With r²SCAN+rVV10, we obtain for a Pbcn HfO₂ (010) slab in vacuum (4 cation layers) (Miller indices referred to a 4.9 × 5.7 × 5.2 Å cell, clean surface) (remark: not checked against measurements; the k-mesh can miss a band edge) an energy from the valence band maximum to the vacuum level (average of both surfaces) of 7.32 eV, an electron affinity χ (two-surface average) of 2.71 eV and a calculated bandgap (counting any surface states) of 4.61 eV.

With one-shot HSE06 on r²SCAN+rVV10 orbitals and geometries, we obtain for a free-standing (001) film of 6 cation layers cut from monoclinic (P21/c) ZrO2 (with 1 × (O added as a peroxide) on each face per 27 Å² cell) (remark: this method missed its lab check; the k-mesh can miss a band edge) an ionization energy from the bulk VBM averaged over both surfaces of 8.29 eV.

With HSE06 on r²SCAN+rVV10 geometries, we obtain for a free-standing rutile (P42/mnm) TiO₂(100) slab with 6 cation layers (clean film held at -2% biaxial lattice strain) (remark: not checked against measurements; the k-mesh can miss a band edge) an energy from the valence band maximum to the vacuum level (average of both surfaces) of 8.82 eV, an electron affinity χ (two-surface average) of 4.99 eV and a calculated bandgap (counting any surface states) of 3.84 eV.

With one-shot HSE06 on r²SCAN+rVV10 orbitals and geometries, we obtain for a free-standing (11-20) film of 6 cation layers cut from α (corundum, R-3c) Al2O3 (indexed on a 4.8 × 4.8 × 13.0 Å cell, in-plane lattice relaxed, with areas as cut, bare) (remark: this method missed its lab check; the k-mesh can miss a band edge) an ionization energy from the bulk VBM averaged over both surfaces of 9.66 eV.

With one-shot HSE06 on r²SCAN+rVV10 orbitals and geometries, we obtain for an unsupported (101) nanosheet comprising 5 cationic layers of t-Hf₀.₅Zr₀.₅O₂ (P42/nmc) (orientation given for a 3.6 Å × 3.6 Å × 5.2 Å cell, alternating hafnium and zirconium planes, 2×1 lateral cell, bare surfaces) (remark: not checked against measurements; the k-mesh can miss a band edge) an energy from the valence band maximum to the vacuum level (average of both surfaces) of 7.88 eV, an electron affinity χ (two-surface average) of 2.25 eV and a calculated bandgap (counting any surface states) of 5.63 eV.

With HSE06 on r²SCAN+rVV10 geometries, we obtain for a free-standing (111) film of 3 cation layers cut from cubic (fluorite, Fm-3m) CeO2 (bare) (remark: this method missed its lab check; the k-mesh can miss a band edge) an ionization energy from the bulk VBM averaged over both surfaces of 7.30 eV.

Calculations on a freestanding (11-20)-oriented α-Ga₂O₃ (corundum structure, R-3c) film 2 cation layers thick (Miller indices referred to a 5.0 × 5.0 × 13.4 Å cell, clean surface) with r²SCAN+rVV10 (remark: the same calculation in HSE06 missed its lab check; it may have no barrier to the lower form; only metastable; the k-mesh can miss a band edge) yield an ionization energy from the bulk VBM averaged over both surfaces of 8.33 eV.

Calculations on an unsupported (001) nanosheet of 6 cation layers taken from the Pbcn polymorph of GeO₂ (isostructural with α-PbO₂) (Miller indices referred to a 4.3 × 5.3 × 4.8 Å cell, clean surface) with one-shot HSE06 on r²SCAN+rVV10 orbitals and geometries (remark: this method missed its lab check; the k-mesh can miss a band edge) yield an ionization energy from the bulk VBM averaged over both surfaces of 8.95 eV.

Calculations on a free-standing rutile (P42/mnm) SnO₂(101) slab with 6 cation layers (27 Å² surface cell, 1 NH₃ added to each of the top and bottom faces) with one-shot HSE06 on r²SCAN+rVV10 orbitals and geometries (remark: this method missed its lab check; sensitive to the arrangement of H; the k-mesh can miss a band edge) yield an ionization energy from the bulk VBM averaged over both surfaces of 6.19 eV.

Calculations on a free-standing (0001) film of 4 cation layers cut from wurtzite (P63mc) ZnO (2×2 cell, with 1 × (O²⁻ added on the positive face and O²⁻ taken off on the negative face) per 36 Å² cell) with r²SCAN+rVV10 (remark: not checked against measurements; the k-mesh can miss a band edge) yield an ionization potential E_vac − E_VBM at the positively polarized surface of 5.99 eV, an ionisation energy at the polarisation's negative face of 6.04 eV, a P+ surface electron affinity of 5.56 eV, a depth of the conduction band minimum below the vacuum level of the negative polar face of 5.60 eV and a calculated bandgap (counting any surface states) of 0.43 eV.

With one-shot HSE06 on r²SCAN+rVV10 orbitals and geometries, we obtain for an unsupported (101) nanosheet comprising 6 cationic layers of t-ZrO₂ (P42/nmc) (indexed on a 3.6 × 3.6 × 5.2 Å cell, bare, doped with 1 Al for Zr and 1 interstitial H per 45 Å² cell, dopants in the middle layers) (remark: not checked against measurements; the doped film is only metastable; the k-mesh can miss a band edge) an ionization energy (IE) on the side with the higher vacuum energy of 7.89 eV, a depth of the valence band maximum below the lower of the two surface vacuum levels of 7.77 eV, an E_EA on the high-vacuum-level side of the film of 2.42 eV, an E_vac − E_CBM on the side where the vacuum level is lower of 2.30 eV and a calculated bandgap (counting any surface states) of 5.47 eV.